Calculated properties

Li2SiAs2 (#43) was studied in DFT-r2SCAN, where its volume equals 19 A^3/atom.